First-principles data

BEEF-vdW run on Mg2Rh2Si (P4/mbm), neutral Rh vacancy, 40-atom cell, from the pure elements (remark: doubtful: it includes the strain energy of another functional's geometry) finished: energy of formation = 1.98 eV
HSE06 run on ScTiIr (P31m), neutral Sc vacancy, 27-atom cell, from the pure elements (remark: doubtful: it includes the strain energy of another functional's geometry) finished: energy of formation = 3.86 eV
r²SCAN+rVV10 run on Heusler NbNi₂Sn, neutral niobium vacancy, 32-atom cell, from the pure elements finished: energy of formation = 0.49 eV
OFR2 run on trigonal TaW₂N₃ (P3m1, #156), neutral tungsten vacancy (site 3 of 4), 48-atom cell, from the pure elements (remark: doubtful: it includes the strain energy of another functional's geometry) finished: energy of formation = 0.86 eV
PET-OMat-S (machine-learned potential) run on tetragonal CeMo₂CSi₂ (P4/mmm, #123), neutral cerium vacancy, 24-atom cell, from the pure elements finished: energy of formation = 4.40 eV
PET-OMat-S (machine-learned potential) run on In2Ga2Al3As7 (Cm), neutral As vacancy (site 2 of 7), 56-atom cell, from the pure elements finished: energy of formation = 1.80 eV
PBEsol run on triclinic Hf₃Ta₃NbC₇ (P1, #1), neutral tantalum vacancy (site 3 of 3), 28-atom cell, from the pure elements (remark: doubtful: it relaxed to a cell whose proportions differ from the given one's by over 8%) finished: energy of formation = 6.53 eV
BEEF-vdW run on AgCu2 (Fd-3m), neutral Ag-on-Cu antisite, 48-atom cell, Cu-rich (remark: doubtful: it includes the strain energy of another functional's geometry) finished: energy of formation = 0.57 eV